DFT results

GGA-PBEsol gives Mg at the Σ3 (112)[1-10] symmetric tilt grain boundary in fcc Cu (one solute atom per 0.63 nm²) (remark: the same calculation in r2SCAN missed its lab check) a segregation energy at the most stable site, relative to a substitutional site in bulk Cu (negative = favorable segregation) of -0.32 eV.